Calculated properties

According to GGA-PBEsol, Ca₂LuPt₇P₃ (space group I-4m2) has a bulk modulus of 164 GPa.

According to DFT-LDA, hcp Cu has a bulk modulus of 198 GPa. Measurements on Cu (fcc, Fm-3m) find a bulk modulus of 137 GPa (298 K).

At the DFT-LDA level, TaTi₃Bi₂P₂ (space group P3m1) shows a bulk modulus of 130 GPa.

At the MACE-MPA-0+D3(BJ) (machine-learned potential) level, HfZr₂S₆ (space group P-31m) (fixed HfTi₂S₆ cell) shows a bulk modulus of 69 GPa.

According to HSE, V₃IrN (space group Pm-3m) has a bulk modulus of 305 GPa.

According to r²SCAN, ZnSnCl₆ (space group P312) has a bulk modulus of 43 GPa.

According to PET-OMat-S (machine-learned potential), Co₄Ni (space group Immm) has a bulk modulus of 170 GPa.

At the DFT-LDA level, SnSbAs₂ (space group R3m) shows a bulk modulus of 46 GPa.

According to r²SCAN, Nb₂Au (space group C2/m) has a bulk modulus of 176 GPa.

At the PET-MAD-S 1.6 (machine-learned potential) level, CsLiHgF₆ (space group P-31m) shows a bulk modulus of 17 GPa.

According to GGA-PBEsol, YAgAl (space group Imm2) has a bulk modulus of 84 GPa.

At the SevenNet-l3i5+D3(BJ) (machine-learned potential) level, KGdSeS (space group P2/m) shows a bulk modulus of 42 GPa.